First-principles data

reaction Ru(cymene)(chd)* → Ru(cyclo[C(CH(CH3)2)CHCHC(CH2)CHCH])(chd)* + H* on Ru(0001) precovered with 7.5 O per nm², 1.59 nm² cell, chd: 1,3-cyclohexadiene, cymene: p-cymene
functional: r²SCAN+rVV10//rev-vdW-DF2
remark: the same calculation in rev-vdW-DF2 missed its lab check on clean surfaces' barriers; any barrier to entering the layer is left out
E_TS relative to the gas-phase reactant: -0.95 eV